SnW3Se8 (space group P-3m1, #164) / rVV10 / atomic volume 23.6 Å3/atom
SmZn2Al2 (space group I4/mmm, #139), (100) facet, slab thickness = 4.1 Å / DFT-r2SCAN (remark: not the ground state; doubtful: it includes the strain energy of another functional's geometry) / surface formation energy 1.26 J/m²